When the Mo_2 cluster on OH/H-terminated Si(100)-(2×1) (one OH and one H per dimer, all OH on the same side of the dimer row) (minimum-energy geometry found, adsorbate–surface reaction allowed) is calculated with DFT (PBEsol) (remark: the same calculation in r2SCAN+rVV10 missed its lab check; an atom lies within the surface; includes the cost of raising sunken adatoms to the surface; it reacts with the surface, and a lower structure may well be missing), the energy per atom to break the cluster up completely into isolated adatoms on the surface is 0.30 eV.